Calculated properties

According to PET-OMat-S+D3(BJ) (machine-learned potential), KAgBr2 [Pmmm] ((3,3) superlattice) has an average volume per atom of 29 Å^3/atom.
At the GGA-PBEsol level, Mn2VSi [F-43m] (remark: doubtful) shows a total magnetic moment per atom of 0.3 μB per atom.
At the GGA-PBEsol level, HfNbMn2 [P4/mmm] shows an average volume per atom of 14 Å^3/atom.
According to MS-B86bl, Mo2Cu3Ni3 [P-6m2] (remark: doubtful: it includes the strain energy of another functional's geometry) has an E_f of 0.2 eV per atom.